Calculated properties

crystal & case & functional & remark & E$_B$(Al 2p3/2) (E$_F$ = 0, calibrated to one experimental line) [eV] & aluminum 2p3/2 core-electron binding energy shift (ΔCEBE) from the same level in the substrate [eV] \\
\hline
clean Al(111) & surface Al atom (bonded to 6 Al, and to N of the adsorbate; 0.9 Å above the adsorbate-free surface's top heavy atom) beside intact adsorbed HfCp(NMe2)3, θ = 0.91 nm⁻² & PBEsol ΔSCF on r2SCAN+rVV10 geometries & its lab check passed, but had no case like this & 73.11 & 0.47 \\